GGA-PBE predicts that GeSc$_2$Se$_2$Te$_2$ (Imm2) has a m$_e$* of 0.44 m₀. r²SCAN predicts that SnTiBa$_2$O$_6$ (P4/mmm) has a m$_e$* of 0.39 m₀. GGA-PBEsol predicts that K4BiNbCl12 (R-3m) (remark: doubtful) has a m$_e$* of 2.77 m₀. GGA-PBE predicts that Ca$_2$RbCsCl$_6$ (P4/mmm) has a m$_e$* of 0.41 m₀. r2SCAN+SOC gives SnCa$_2$GeF$_8$ (P4mm) (remark: doubtful: the result may have an error that comes from the set-up or the analysis) a m$_e$* of 0.74 m₀. DFT-LDA predicts that Sb$_2$Se$_3$ (antimony(III) selenide) (Pnma) ((100) plane strained biaxially by -2%) (remark: doubtful) has a m$_e$* of 0.27 m₀. Experiment gives unstrained Sb2Se3 (Pnma) an electron mass of 2.2 m_e. GLLB-SC predicts that Zn$_3$SSe$_2$ (Cmc2$_1$) ((100) plane strained biaxially by -4.5%) has a m$_e$* of 0.15 m₀. GGA-PBEsol gives SiO$_2$ (silicon dioxide) (C2/c) (-1.6% axial strain in the [001] direction) a m$_e$* of 0.54 m₀. In the lab, SiO2 (amorphous) shows an electron mass of 0.5 m_e (film, tunnelling effective mass, thermally grown thin oxide, Fowler-Nordheim tunnelling).